Zr<sub>2</sub>Ti<sub>2</sub>NbN<sub>5</sub> (Immm) (-1.5% isotropic strain within the (100) plane) was studied in r²SCAN, where its longest Zr–neighbour distance in the first coordination sphere equals 2.288 angstrom and its strain component in the direction normal to (100) equals 1.196 %.

Hf9Ni5Ge8 (Immm) was studied in PBE, where its magnetic moment per atom equals 0.00 Bohr magnetons per atom.

Within PBE, ScAlO<sub>3</sub> (R3c) (uniaxial strain ε = +2.4% along [11-20]) (remark: doubtful) is found to have an electron band mass of 2.77 mₑ.

hexagonal Nb<sub>5</sub>Si<sub>3</sub> (-2% isotropic strain within the (11-20) plane) was studied in PET-MAD-S 1.6 (machine-learned potential), where its energy relative to the unstrained structure equals 13.59 meV per atom and its average in-plane stress (tensile positive) equals -6.999 GPa.

LiCu<sub>3</sub>Al<sub>4</sub>O<sub>8</sub> (C2) (-1.5% isotropic strain within the (010) plane) was studied in r²SCAN (remark: doubtful), where its direction-averaged hole mass m<sub>h</sub> (harmonic mean) equals 6.670 mₑ.

Within PBE, an atomically thin sheet of AsSbSeTe<sub>2</sub> (+6% in-plane biaxial strain) is found to have an average nearest-neighbor distance ⟨d<sub>NN</sub>⟩ of 2.969 angstrom, a separation of the outermost nuclei along the surface normal of 6.486 angstrom, a shortest Sb–neighbor distance in the first coordination shell of 3.035 angstrom and a longest Sb–neighbour distance in the first coordination sphere of 3.049 angstrom.

TiMoTe<sub>4</sub> (P-6m2) (+1.5% isotropic strain within the (0001) plane) was studied in rev-vdW-DF2, where its strain component in the direction normal to (0001) equals -0.973 %.

quartz (SiO<sub>2</sub>) (P3<sub>1</sub>21) was studied in revPBE, where its formation energy from the elements equals -2.57 eV per atom. In the lab, SiO2 (P3121) shows a formation enthalpy of -910.86 kJ/mol (trigonal, 298 K).